We ran r2SCAN+rVV10 on Bi_3 cluster on the clean GaN(10-10) surface (lowest flat-lying form) and found that its shortest Bi-Bi distance within the cluster is 3.02 Å, its shortest distance to a surface N atom is 2.23 Å, its net Bader charge on the cluster is 0.69 e, its net Hirshfeld spin moment on the cluster is 0.6 μB and its adhesion energy against the free cluster frozen in this shape (positive if bound) is 4.40 eV.
When crystalline silicon (Fd-3m) with 7.7×10²⁰ cm⁻³ of beryllium impurities occupying 1.56% of the lattice sites (periodic array of neutral dopants, at the undoped r2SCAN lattice, no spin-orbit coupling) is calculated with r2SCAN (remark: not checked against measurements), the Fermi level below the valence band edge (undoped host with as many holes in rigid bands) is 0.396 eV and the density of states at the Fermi level (undoped host with as many holes in rigid bands) is 6.3e+21 per eV per cm³.
When an O atom (neighbours Zn at 1.92 Å (which has 4 O), In at 2.04 Å (4 O), In at 2.04 Å (5 O); 2.53 Å from the defect) at interstitial H (charge -1; as H on metal; nearest metals In at 1.9 Å, In at 2.0 Å, In at 2.9 Å, Zn at 3.1 Å and Zn at 3.4 Å) in amorphous In-Zn mixed oxide with a molar In-to-Zn ratio of 5:1 is calculated with HSE06 on r2SCAN geometries (remark: such values missed their lab check; a learned potential made the glass; usually not the lowest form at this charge), the quadrupole coupling C_Q of ¹⁷O is 5.13 MHz and the field-gradient asymmetry η is 0.33.
When Zn diffusion via vacancies in NbSi2 (space group P6222) (on Si's site, paired with a vacancy of Si, rich limits set by the pure elements or spontaneous vacancies, ignoring other compounds) is calculated with PBEsol on r2SCAN geometries (remark: the same calculation in r2SCAN missed its lab check; diffusion in real samples may be far faster), the activation energy of diffusion with equilibrium vacancies (Nb-rich) is 2.60 eV and the activation energy of diffusion with equilibrium vacancies (Si-rich) is 3.58 eV.
We ran r2SCAN on the complex formed by Si at a substitutional site and O at an interstitial site (Si_Ge–O_i) in diamond-cubic Ge (at the measured lattice, charge 0, Cs symmetry, local vibrational mode: the 3rd highest of 4, mainly a stretch of Ge-Si) and found that its share of the mode's kinetic energy (on the defect's Si) is 0.80, its share of the mode's kinetic energy (on a Ge 2.37 Å from the defect's Si) is 0.14, its share of the mode's kinetic energy (on a Ge 2.38 Å from the defect's Si, the higher in share of 2 such) is 0.02, its share of the mode's kinetic energy (on a Ge 2.38 Å from the defect's Si, the lower in share of 2 such) is 0.02 and its angle of the motion from a ⟨111⟩ direction (for the defect's Si) is 3 degrees.
When Os on Ti's site in tetragonal SrTiO3 (space group I4/mcm) (charge 0, spin 1, about C1 symmetry, nucleus: O with 1 Ti at 1.93 Å, 1 Os at 1.99 Å and 3 Sr at 2.67 to 2.81 Å, 1.99 Å from the atom with the most spin) is calculated with PBEsol on HSE06 geometries (remark: some of the distortion may be the host's own), the isotropic ¹⁷O hyperfine coupling a is 0.01 MHz, the axial ¹⁷O hyperfine coupling b (A∥ = a + 2b) is -3.65 MHz, the quadrupole coupling eQVzz/h of ¹⁷O is -3.54 MHz and the net spin on the atom (in its Voronoi cell) is 0.064 electrons.
When the band of the antisymmetric Al-N stretch of N bonded to three Al and Hf (the 2nd highest in wavenumber of 3 such; one mode per cell) at the reacting site after the step Hf(NMe2)4 → Hf(NMe2)3* + NMe2* on clean AlN(10-10) slab (0.9 nm² cell) is calculated with HSE06-D3(BJ) (remark: not checked against measurements; this method's intensities are noisy here, and weak ones by twofold or more; the product may have lower forms), the infrared intensity (per cell, field normal to the surface) is 38 km/mol.
When K on Zn's site in wurtzite ZnO (space group P63mc) is calculated with DD-RSH-CAM (remark: the host's gap may be too wide; this method missed its lab check), the transition level above valence band (+1/0) is 1.23 eV and the transition level below conduction band (+1/0) is 2.71 eV.
When gaseous GeMe3(dmp) (name: (3-dimethylaminopropyl)trimethylgermane) is calculated with binary-encounter-Bethe (BEB) theory on Hartree-Fock orbitals with an ωB97M-V threshold (remark: not checked against measurements), the total electron-impact ionization cross section at 10 eV is 0.314 Å², the total electron-impact ionization cross section at 12 eV is 1.12 Å², the total electron-impact ionization cross section at 15 eV is 3.28 Å², the total electron-impact ionization cross section at 20 eV is 9.47 Å², the total electron-impact ionization cross section at 30 eV is 18.6 Å² and the total electron-impact ionization cross section at 50 eV is 26.2 Å².
When gaseous AlI2 (name: aluminium diiodide) is calculated with binary-encounter-Bethe (BEB) theory on G0W0 levels//ωB97X-D3(BJ) (remark: not checked against measurements), the total electron-impact ionization cross section at 70 eV is 14.2 Å², the total electron-impact ionization cross section at 100 eV is 12.8 Å², the total electron-impact ionization cross section at 200 eV is 9.03 Å², the total electron-impact ionization cross section at 500 eV is 4.85 Å² and the total electron-impact ionization cross section at 1000 eV is 2.84 Å².
When Os on Mg's site in MgO (space group Fm-3m) (charge +2, spin 1, about D4h symmetry, nucleus: O with 1 Os at 2.05 Å and 5 Mg at 2.14 to 2.21 Å, 2.05 Å from the atom with the most spin, mean of 4 alike) is calculated with r2SCAN on HSE06 geometries, the quadrupole coupling eQVzz/h of ¹⁷O is -4.45 MHz and the net spin on the atom (in its Voronoi cell) is 0.053 electrons.
When the complex formed by Mg replacing Al and Cu at an interstitial site (Mg_Al–Cu_i) in alpha-Al2O3 (charge +1, spin 1/2, about C1 symmetry, nucleus: O with 4 Al at 1.90 to 2.08 Å and 1 Cu at 2.09 Å, 2.09 Å from the atom with the most spin) is calculated with PBEsol on HSE06 geometries, the isotropic ¹⁷O hyperfine coupling a is 3.11 MHz, the axial ¹⁷O hyperfine coupling b (A∥ = a + 2b) is -0.60 MHz, the quadrupole coupling eQVzz/h of ¹⁷O is 1.94 MHz and the net spin on the atom (in its Voronoi cell) is -0.003 electrons.
We ran r2SCAN+rVV10 on the reaction Si-CH3 + HBr → Si-Br + CH4 of one molecule with one Si-CH3 bond in OSG (SiCOH) with one methyl group per Si atom (modeled as Si22C22O33H66) (at one 1.84 Å bond picked for a low transition state, with the attacked Si bonded to 3 O and 1 C, and the leaving C to 3 H and 1 Si at angles of 111°, 111° and 112° to the bond) (remark: not checked against measurements; the glass is a bond-switching model) and found that its energy of the molecule beside the bond before it reacts (relative to the free gas and the empty glass) is -0.49 eV.
We ran harmonic transition-state theory on RPBE//rev-vdW-DF2 on the reaction Hf(CH3O)(MeCp)2(CH3)* + H* → Hf(MeCp)2(CH3)* + CH3OH* on Hf/N-terminated HfN(100) (remark: the barrier may be far too high, as the path may not begin at the reactant's lowest pose) and found that its log10 of the forward rate constant in s⁻¹ (200 °C, per site at unit coverages) is -20.2, its log10 of the forward rate constant in s⁻¹ (300 °C, per site at unit coverages) is -14.5, its log10 of the forward rate constant in s⁻¹ (400 °C, per site at unit coverages) is -10.5 and its log10 of the backward rate constant in s⁻¹ (300 °C, per site at unit coverages) is 2.4.
When InAlP2 (P-4m2) with Zn on 12.5% of the Al sites (1.4×10²¹ cm⁻³) (ordered alloy, periodic array of neutral dopants, at the undoped r2SCAN lattice, no spin-orbit coupling) is calculated with LAK on r2SCAN geometries (remark: the same calculation in HSE06 missed its lab check), the optical effective mass along c (undoped host with as many holes in rigid bands) is 0.758 m_e and the optical effective mass perpendicular to c (undoped host with as many holes in rigid bands) is 0.720 m_e.
When an ordered monolayer of C6H6O (R-OH → RO* + ½ H2, R = phenyl) on clean Cu(100) single-crystal surface (5.26 molecules per nm², 2 per cell) is calculated with rev-vdW-DF2 (remark: this kind of calculation missed its lab check; such changes were mostly too negative), the change in work function on coating is -0.55 eV.